BaUZrO6 [P-31c] was studied in r2SCAN, where its ΔHf equals -3.5 eV/atom.
Sc3I7Cl [Cm, No. 8] was studied in r2SCAN+rVV10, where its ΔHf equals -1.5 eV/atom.
Co3O3(PO4) [R3m] was studied in r2SCAN+U, where its ΔHf equals -1.6 eV/atom.
Within r2SCAN+U, Ni2Ra2CsF9 [R3m, No. 160] is found to have a ΔHf of -3.2 eV/atom.
Np3P4 [I-43d, No. 220] was studied in r2SCAN, where its ΔHf equals -1.2 eV/atom.
Within r2SCAN, MnNi2Cu [P4/mmm] is found to have a ΔHf of -0.1 eV/atom.
NpS4Cl4 [C2/m, No. 12] was studied in r2SCAN+rVV10, where its ΔHf equals -1.2 eV/atom.
Within r2SCAN+U, Co2PbSbO6 [R3, No. 146] is found to have a ΔHf of -1.4 eV/atom.